glassy Sb$_{23}$Sn$_9$Te$_{68}$ / r2SCAN+rVV10 (remark: a learned potential made the glass; this method failed its lab check; its conductivities tend to be low) / thermal conductivity (Allen-Feldman, 600 K) 0.168 W/mK
glassy 18ZnO–5GeO$_2$–77TeO$_2$ (mol%) / r2SCAN+rVV10 (remark: a learned potential made the glass; this method failed its lab check; its conductivities tend to be low) / thermal conductivity (Allen-Feldman, 600 K) 0.566 W/mK
glassy 87.6ZrO$_2$–12.4La$_2$O$_3$ (mol%) / r2SCAN+rVV10 (remark: a learned potential made the glass; this method failed its lab check; its conductivities tend to be low) / thermal conductivity (Allen-Feldman, 100 K) 0.463 W/mK / thermal conductivity (Allen-Feldman, 150 K) 0.650 W/mK / thermal conductivity (Allen-Feldman, 200 K) 0.782 W/mK / thermal conductivity (Allen-Feldman, 250 K) 0.873 W/mK / thermal conductivity (Allen-Feldman, 400 K) 1.01 W/mK / thermal conductivity (Allen-Feldman, 500 K) 1.05 W/mK
glassy Hf$_{0.83}$Lu$_{0.12}$Al$_{0.05}$O$_{0.766}$N$_{0.766}$ / r2SCAN+rVV10 (remark: a learned potential made the glass; this method failed its lab check; its conductivities tend to be low) / thermal conductivity (Allen-Feldman, 100 K) 0.399 W/mK / thermal conductivity (Allen-Feldman, 150 K) 0.535 W/mK / thermal conductivity (Allen-Feldman, 200 K) 0.642 W/mK / thermal conductivity (Allen-Feldman, 250 K) 0.722 W/mK / thermal conductivity (Allen-Feldman, 400 K) 0.854 W/mK / thermal conductivity (Allen-Feldman, 500 K) 0.896 W/mK
glassy 60Ta$_2$O$_5$–20.8BaO–19.2GeO$_2$ (mol%) / r2SCAN+rVV10 (remark: a learned potential made the glass; this method failed its lab check; its conductivities tend to be low) / thermal conductivity (Allen-Feldman, 600 K) 0.701 W/mK
glassy Sb$_{26}$Ge$_5$Te$_{69}$ / r2SCAN+rVV10 (remark: a learned potential made the glass; this method failed its lab check; its conductivities tend to be low) / thermal conductivity (Allen-Feldman, 100 K) 0.152 W/mK / thermal conductivity (Allen-Feldman, 150 K) 0.158 W/mK / thermal conductivity (Allen-Feldman, 200 K) 0.161 W/mK / thermal conductivity (Allen-Feldman, 250 K) 0.162 W/mK / thermal conductivity (Allen-Feldman, 400 K) 0.163 W/mK / thermal conductivity (Allen-Feldman, 500 K) 0.163 W/mK
glassy Ge$_{30}$Te$_{40}$Se$_{30}$ / r2SCAN+rVV10 (remark: a learned potential made the glass; this method failed its lab check; its conductivities tend to be low) / thermal conductivity (Allen-Feldman, 100 K) 0.119 W/mK / thermal conductivity (Allen-Feldman, 150 K) 0.124 W/mK / thermal conductivity (Allen-Feldman, 200 K) 0.126 W/mK / thermal conductivity (Allen-Feldman, 250 K) 0.127 W/mK / thermal conductivity (Allen-Feldman, 400 K) 0.128 W/mK / thermal conductivity (Allen-Feldman, 500 K) 0.129 W/mK
amorphous Al53Hf47 oxynitride with 42% N / r2SCAN+rVV10 (remark: a learned potential made the glass; this method failed its lab check; its conductivities tend to be low) / thermal conductivity (Allen-Feldman, 100 K) 0.356 W/mK / thermal conductivity (Allen-Feldman, 150 K) 0.521 W/mK / thermal conductivity (Allen-Feldman, 200 K) 0.657 W/mK / thermal conductivity (Allen-Feldman, 250 K) 0.761 W/mK / thermal conductivity (Allen-Feldman, 400 K) 0.942 W/mK / thermal conductivity (Allen-Feldman, 500 K) 1.00 W/mK
amorphous Sb40Ge6Te54 / r2SCAN+rVV10 (remark: a learned potential made the glass; this method failed its lab check; its conductivities tend to be low) / thermal conductivity (Allen-Feldman, 600 K) 0.153 W/mK
glassy 78.5TiO$_2$–7.5Ta$_2$O$_5$–14ZnO (mol%) / r2SCAN+rVV10 (remark: a learned potential made the glass; this method failed its lab check; its conductivities tend to be low) / thermal conductivity (Allen-Feldman, 100 K) 0.464 W/mK / thermal conductivity (Allen-Feldman, 150 K) 0.681 W/mK / thermal conductivity (Allen-Feldman, 200 K) 0.840 W/mK / thermal conductivity (Allen-Feldman, 250 K) 0.955 W/mK / thermal conductivity (Allen-Feldman, 400 K) 1.14 W/mK / thermal conductivity (Allen-Feldman, 500 K) 1.20 W/mK
glassy Si$_{82}$N$_{18}$ (2.577 g/cc) / r2SCAN+rVV10 (remark: a learned potential made the glass; this method failed its lab check; its conductivities tend to be low) / thermal conductivity (Allen-Feldman, 600 K) 0.885 W/mK
glassy 45.8TiO$_2$–33.7ZrO$_2$–12.7Y$_2$O$_3$–7.8Lu$_2$O$_3$ (mol%) / r2SCAN+rVV10 (remark: a learned potential made the glass; this method failed its lab check; its conductivities tend to be low) / thermal conductivity (Allen-Feldman, 100 K) 0.457 W/mK / thermal conductivity (Allen-Feldman, 150 K) 0.655 W/mK / thermal conductivity (Allen-Feldman, 200 K) 0.800 W/mK / thermal conductivity (Allen-Feldman, 250 K) 0.902 W/mK / thermal conductivity (Allen-Feldman, 400 K) 1.07 W/mK / thermal conductivity (Allen-Feldman, 500 K) 1.12 W/mK